K2S (Fm-3m), neutral K interstitial, 24-atom cell, K-rich by MACE-MPA-0 (machine-learned potential) → formation energy 0.61 eV
GaAl$_{4}$P$_{5}$ (Cm), neutral Cu at an interstitial site (Cu$_\text{i}$), 30-atom supercell, referenced to the pure elements by LDA (remark: doubtful: it includes the strain energy of another functional's geometry) → formation energy 1.61 eV